Computed values

HSE06 on r2SCAN geometries run on low-density amorphous InGaZnO4 (5.24 g/cm³), Zn atom (bonded to 4 O at 1.90 to 2.21 Å), defect-free, quenched sample 1 (remark: such values missed their lab check; a learned potential made the glass; the sign means little, as η is near 1) finished: ⁶⁷Zn C_Q = 26.4 MHz